## ordinary near-interfacial Si–Si bond in a SiO2-on-Si0.75Ge0.25(001) stack (Si0.75Ge0.25 strained to a_∥ = a_Si), 1.6 Å into the Si0.75Ge0.25 from interface 1, total charge 0, reaction: Si-Si + HF → Si-F + H-Si
r²SCAN+rVV10 results
remark: one path at one site in one model; the products have a lower arrangement; not checked against measurements
ΔE_FS vs. neutral site + HF(g): -0.18 eV